Calculated properties

- TiSi2 deposited by thermal ALD (TiBr4 pulse, then SiH3N(CH3)2 pulse) on Si/Ti-terminated C54-TiSi2(131) (axes a < b < c), doses: 10 Pa for 2 s then 100 Pa for 10 s, with 5 s purges: a mean-field microkinetic model on r2SCAN+rVV10//rev-vdW-DF2 (worse than guessing on published processes) (remark: this model missed its lab check; saturation is unsure, as dense layers rebuild the surface; no growth of TiSi2, with solid C favoured; that may be false, as this functional puts deposition too far uphill) net Si growth per cycle (300 °C) 0.00 atoms/nm², net Ti growth per cycle (300 °C) 0.00 atoms/nm², net Si growth per cycle (400 °C) 0.00 atoms/nm², net Ti growth per cycle (400 °C) 0.00 atoms/nm²
- thermal ALD of Ti5Si3 on Si/Ti-terminated Ti5Si3(0001) from TiCpCl3, then SiH2Cl2, doses: 10 Pa for 2 s then 100 Pa for 10 s, with 5 s purges: a mean-field microkinetic model on rev-vdW-DF2 (worse than guessing on published processes) (remark: this model missed its lab check; the model has no sink for the precursor's carbon, so any that stays limits growth; some by-products' volatility is assumed; etching; that may be false, as this functional puts deposition too far uphill; the amount may depend on the film's assumed reach) net Si growth per cycle (300 °C) -5.6 atoms/nm², net Ti growth per cycle (300 °C) -9.4 atoms/nm²
- thermal ALD, film: TaSi2, starting surface: TaSi2(10-12), Si-terminated, pulse sequence: TaBr5, Si2Cl6, H2, doses: 10 Pa for 2 s then 100 Pa for 10 s then 100 Pa for 10 s, with 5 s purges: a mean-field microkinetic model on RPBE//rev-vdW-DF2 (worse than guessing on published processes) (remark: this model missed its lab check; some by-products' volatility is assumed; no growth of TaSi2; that may be false, as this functional puts deposition too far uphill) net Si growth per cycle (300 °C) 0.011 atoms/nm², net Ta growth per cycle (300 °C) 0.026 atoms/nm²